DFT results

## Mg3ZnSe2Te2 [Pmm2]
PET-OMAD-S (machine-learned potential) results
volume: 28.4 Å³ per atom

## W2Si3C5 [Imm2]
r2SCAN results
longest distance from C to its first shell of neighbours: 2.180 Å

## TiSn3SSe7 [P3m1], at 3 GPa
HSE06+D3(BJ) results
computed band gap: 0.35 eV

## MgIr2Sn2 [Pmmn]
SevenNet-l3i5 (machine-learned potential) results
shear modulus (Hill average): 31.15 GPa
Young's modulus (Hill average): 86.12 GPa
energy relative to the P-3m1 structure: 0.66 meV/atom
Poisson's ratio (Hill average): 0.382
longitudinal speed of sound in a polycrystal: 3.839 km/s
transverse speed of sound in a polycrystal: 1.676 km/s